DFT results

r2SCAN with the gap of HSE06, with independent particles predicts that HfTaNbON4 in Cmc21 has a k_film(248 nm) of 1.76 and a refractive index n of the film at 248 nm of 2.91.
r2SCAN+rVV10, with independent particles predicts that BiCdIr in F-43m, No. 216 has a k_film(248 nm) of 1.53 and a refractive index n of the film at 248 nm of 2.09.
r2SCAN with the gap of HSE06, with independent particles gives HfPd2S4 in I4_1/a, No. 88 a k_film(248 nm) of 1.66 and a refractive index n of the film at 248 nm of 2.95.
r2SCAN+U with the gap of HSE06, with independent particles predicts that WV2O8 in Pmmn, No. 59 has a k_film(248 nm) of 1.07 and a refractive index n of the film at 248 nm of 2.78.
r2SCAN, with independent particles predicts that tetragonal PtO has a k_film(248 nm) of 1.61 and a refractive index n of the film at 248 nm of 1.38.
r2SCAN+rVV10 with the gap of HSE06, with independent particles gives Bi2O2S in Pnnm, No. 58 a k_film(248 nm) of 2.57 and a refractive index n of the film at 248 nm of 3.09.
r2SCAN+rVV10 with the gap of HSE06, with independent particles predicts that Mg3Rb2Te4 in Ibam, No. 72 has a k_film(248 nm) of 1.56 and a refractive index n of the film at 248 nm of 3.29.
r2SCAN with the gap of HSE06, with independent particles predicts that Al2In4AgLi5Te12 in I-4, No. 82 has a k_film(248 nm) of 1.56 and a refractive index n of the film at 248 nm of 2.80.
r2SCAN, with independent particles gives Co17Al15 in P4/mmm a k_film(248 nm) of 1.61 and a refractive index n of the film at 248 nm of 2.93.
r2SCAN, with independent particles gives Ir2Bi2O7 in P2_1, No. 4 a k_film(248 nm) of 1.15 and a refractive index n of the film at 248 nm of 2.60.
r2SCAN, with independent particles predicts that Ta4TiN6 in P6_322, No. 182 has a k_film(248 nm) of 1.63 and a refractive index n of the film at 248 nm of 2.78.
r2SCAN with the gap of HSE06, with independent particles predicts that Sn2OIF in P2_1/c, No. 14 has a k_film(248 nm) of 1.58 and a refractive index n of the film at 248 nm of 2.58.
r2SCAN, with independent particles gives Bi2La3Sr3Se4 in P-3m1, No. 164 a k_film(248 nm) of 1.53 and a refractive index n of the film at 248 nm of 2.44.
r2SCAN, with independent particles predicts that TaSnS2 in P-6m2, No. 187 has a k_film(248 nm) of 1.56 and a refractive index n of the film at 248 nm of 2.76.
r2SCAN with the gap of HSE06, with independent particles gives GaBa2LiP2Se in I-4m2, No. 119 a k_film(248 nm) of 1.93 and a refractive index n of the film at 248 nm of 2.87.
r2SCAN with the gap of HSE06, with independent particles predicts that IrBa2H5 in P4/nmm, No. 129 has a k_film(248 nm) of 0.79 and a refractive index n of the film at 248 nm of 2.31.